## β-silicon nitride, Sr$_\text{Si}$, charge -2, Sr relaxed off the site, like an interstitial beside a vacancy
r2SCAN results
strontium–nitrogen separation for the 5th closest N in the combined coordination environment of Sr and its unrelaxed site: 4.04 Å
longitudinal spring constant between strontium and its 5th nearest nitrogen atom among the neighbors of its relaxed and initial positions: -0.4 eV/Å²